First-principles data

Crystal & Space group & Method & Result \\
\hline
zirconium germanide ZrGe3 & Cmcm & linear response in PBEsol & total EPC strength 0.37 \\
MoSiO4 & P-1 & DFT (r2SCAN) & formation energy -2.36 eV atom⁻¹ \\